Simulation summary

We ran HSE06+SOC on electron transport in CaTiSi2O7 (C2) (remark: The electrons are so heavy that they may hop rather than move in bands, which the calculation assumes) and found that its maximum S²σ/τ at 300 K is 4.8 ×10¹⁰ W/(m K² s), its maximum S²σ/τ at 600 K is 5.7 ×10¹⁰ W/(m K² s) and its maximum S²σ/τ at 900 K is 6.4 ×10¹⁰ W/(m K² s).
We ran r²SCAN+SOC on electron transport in Al2Si2O7 (C2/c) and found that its maximum S²σ/τ at 300 K is 2.8 ×10¹⁰ W/(m K² s), its maximum S²σ/τ at 600 K is 7.7 ×10¹⁰ W/(m K² s) and its maximum S²σ/τ at 900 K is 14 ×10¹⁰ W/(m K² s).
When CuBe2GaTe4 (I-42m) is calculated with r²SCAN+rVV10, the upper limit of the phonon spectrum is 482 cm^-1, the frequency of the uppermost LO branch as q → 0 is 482 cm^-1, the average phonon frequency ⟨ω⟩ is 203 cm^-1, the Debye temperature ΘD based on the mean phonon frequency ⟨ω⟩ is 390 K, the maximum phonon gap width Δω_max is 143 cm^-1 and the zero-point vibrational energy (ZPVE) is 37.8 meV per atom.
When MnP-type FeAs is calculated with r2SCAN, the net spin moment is 0.00 μB per atom.